DFT results

Q: What does rVV10 give for phosphorus at the sulfur position (site 2 of 8) in trigonal VMo2TiS8 in #156 (1 in 24)?
A: The DOS near EF (about ±0.4 eV) is 0.272 states/eV per atom, the degree of spin polarisation around EF is -6.99 %, the net spin magnetisation per cell is 3.388 μ_B and the largest single-site spin moment (m_max) is 0.803 μ_B.

Task: estimate the DFT-PBEsol result for hexagonal Ca9Te2SeC9 in #189.
Answer: Poisson's ratio (Voigt–Reuss–Hill average) 0.308, longitudinal wave speed cL in a polycrystal 5.366 km s⁻¹, transverse sound velocity vt of the polycrystalline aggregate 2.824 km s⁻¹ and elastic Debye temperature θD 349.4 K

Q: What does r2SCAN+SOC give for orthorhombic W6Ta5Hf (001) in #71 (6.8 Å film)?
A: The DOS near EF (about ±0.2 eV) is 1.016 states/eV per atom.

Task: estimate the DFT-r2SCAN result for hexagonal Nb2TiC (10-10) in #194 (5.3 Å film).
Answer: average distance from each atom to its closest neighbor 2.244 angstrom, slab thickness between the outermost nuclei 5.490 angstrom and shortest nearest-neighbor distance 2.127 angstrom

Task: estimate the DFT-PBEsol result for nitrogen at the sulfur position in rhombohedral VNa3O3S in #161 (1 in 4) (remark: doubtful: two programs disagree under PBEsol).
Answer: substitution energy E_sub 3.60 eV

Task: estimate the optB86b-vdW+SOC result for a (100)-cut slab of AlMn (about 8 Å thick (on the ordered crystal's own axes), with Ga for the outermost Al).
Answer: net magnetization 1.23 μB/atom

Task: estimate the DFT-r2SCAN result for the (10-10) surface of TaCrGe in P-62m (17.4 Å film) (remark: doubtful).
Answer: γ_surf 2.34 J m-2

Q: What does DFT-PBEsol give for α-GaBr2 (001) in #52 (5.0 Å film)?
A: The E_vac − E_VBM is 6.47 eV.

Q: What does DFT-r2SCAN give for hexagonal BeNaP (11-20) in #187 (20.1 Å film)?
A: The γ_surf is 1.00 J m-2.

Q: What does DFT-r2SCAN give for monoclinic Cr2Ti2C3 (001) in #12 (9.6 Å film) (remark: doubtful)?
A: The average distance from each atom to its closest neighbor is 1.981 angstrom and the slab thickness between the outermost nuclei is 8.119 angstrom.

Task: estimate the r2SCAN+SOC result for tetragonal RhMo4V5 in #123.
Answer: formation energy from the elements -0.18 eV per atom

Q: What does DFT-r2SCAN give for the (100) surface of ScAu3 in Pmmn (7.2 Å film)?
A: The average distance from each atom to its closest neighbor is 2.842 angstrom, the slab thickness between the outermost nuclei is 4.954 angstrom and the shortest nearest-neighbor distance is 2.795 angstrom.